Task: estimate the DD-PBE0 on HSE06 geometries result for a substitutional platinum dopant neighboring a carbon interstitial defect in diamond cubic silicon (charge +1, spin 1/2, about Cs symmetry, nucleus: Si with 4 Si at 2.34 to 2.37 Å, 3.43 Å from the atom with the most spin, mean of 2 alike) (remark: the isotropic part lacks core polarization).
Answer: isotropic ²⁹Si hyperfine coupling a -21.3 MHz and axial ²⁹Si hyperfine coupling b (A∥ = a + 2b) -3.50 MHz